| compound | symmetry | system | theory | volume [Å^3/atom] |
|---|---|---|---|---|
| ThCr2Si2-type Co₂SrSi₂ | - | biaxial ε_∥ = -1%, (001) plane | SOGGA | 16 |
| Mg4GeS5 | I4 | - | r2SCAN meta-GGA | 18 |